DFT results

Ge3Si (Cmcm), neutral Cu interstitial, 32-atom cell; rev-vdW-DF2; theoretical E_gap (HOMO-LUMO) 0.000 eV
chalcopyrite cadmium tin arsenide (I-42d), indium-on-cadmium substitution, substituted fraction x = 1/8; HSE; theoretical E_gap (HOMO-LUMO) 0.000 eV
Ag2CdSnS3Se (Cm); PBEsol+D3(BJ); theoretical E_gap (HOMO-LUMO) 0.026 eV
Bi2Sb2SeTe5 (C2/m); DFT-LDA; theoretical E_gap (HOMO-LUMO) 0.065 eV
BaH4O2I2 (C2/c), sulfur-on-iodine substitution, substituted fraction x = 1/8; DD-r2SCANH; theoretical E_gap (HOMO-LUMO) 3.444 eV; net spin magnetization integrated over the cell 1 μ_B
MgInBi (F-43m), neutral bismuth self-interstitial, 24 atoms per supercell; HSE; theoretical E_gap (HOMO-LUMO) 0.000 eV
Ca6Sn2O (Fm-3m), neutral tin-site vacancy, 36 atoms per supercell; GGA-PBEsol (remark: doubtful: the moment doesn't fit the electron count, so bands are partly filled on this k-mesh); theoretical E_gap (HOMO-LUMO) 0.000 eV
orthorhombic CaGe2O5, phosphorus-on-oxygen substitution (site 4 of 4), substituted fraction x = 1/20; GGA-PBEsol; theoretical E_gap (HOMO-LUMO) 0.367 eV
RuAl2 (I4/mmm), Pb substituting for Ru, 11.1% Pb; DFT-LDA; theoretical E_gap (HOMO-LUMO) 0.000 eV
Hf5S8Se2 (P3m1), arsenic-on-sulfur substitution (site 6 of 8), substituted fraction x = 1/24; rVV10; theoretical E_gap (HOMO-LUMO) 0.000 eV
InAlAsSb (P-4m2), neutral antimony-on-aluminum antisite, 32 atoms per supercell; HSE; theoretical E_gap (HOMO-LUMO) 0.000 eV; maximum site-projected spin moment 0.000 μ_B
Ni2VPO7 (Cm), neutral V-on-Ni antisite, 33-atom cell; TASK; theoretical E_gap (HOMO-LUMO) 0.188 eV
GaAl2N2P (P1), germanium-on-aluminum substitution (site 3 of 4), substituted fraction x = 1/8; r²SCAN; theoretical E_gap (HOMO-LUMO) 0.000 eV
B7P2As3Sb2 (R3m), silicon-on-boron substitution (next to 1 As and 3 P), substituted fraction x = 1/28; r²SCAN; theoretical E_gap (HOMO-LUMO) 0.000 eV
B20 cobalt monosilicide (P213), hafnium-on-cobalt substitution, x_Hf = 25%; HSE; theoretical E_gap (HOMO-LUMO) 0.000 eV
Ga3NAs2 (C2221), neutral gallium-site vacancy (next to 1 N), 24 atoms per supercell; GGA-PBEsol (remark: doubtful: it relaxed to a cell whose proportions differ from the given one's by over 8%); theoretical E_gap (HOMO-LUMO) 0.000 eV